crystal & system & method & remark & quadrupole coupling C_Q of ¹⁷O [MHz] \\
\hline
amorphous InGaZnO$_4$ quenched at 270 K/ps & O atom (bonded to 2 In and 1 Ga; 2.94 Å from the defect) at an O vacancy (charge 0; the missing O was bonded to 1 In and 2 Ga; nearest metals Ga at 1.7 Å, In at 2.0 Å, Ga at 2.1 Å, Ga at 3.0 Å and Zn at 3.3 Å) & LAK on r²SCAN geometries & such values missed their lab check; a learned potential made the glass & 3.72 \\